Simulation summary

compound, symmetry, theory, remark, E_form [eV/atom]
InSnBi, Pnma, PBEsol, -, 0.04
MnPtFe6, P-6m2, TM, doubtful: it includes the strain energy of another functional's geometry, 0.18
Hf3Nb3Ir2, Pmm2, r²SCAN, -, -0.50
Lu2SSe2, Immm, r²SCAN, -, -2.15
InAlPSb, P21/m, AM05, doubtful: it includes the strain energy of another functional's geometry, -0.09
Ta3VNi2, Fmm2, PBEsol, -, -0.18
Be8HfSc3, Fmmm, PET-MAD-S 1.6 (machine-learned potential), -, -0.06
Tl3GaAlSb5, Imm2, r²SCAN, -, -0.02